Computed values

| crystal | symmetry | case | functional | calculated excess of its least direct gap over that gap [eV] | density-of-states mass of the n side's electrons [mₑ] |
|---|---|---|---|---|---|
| ordered In0.875Ga0.125Se | No. 160 | donors: 5, acceptors: 5, bias: 0.3 | HSE06 with spin-orbit coupling | 0.00 | 0.16 |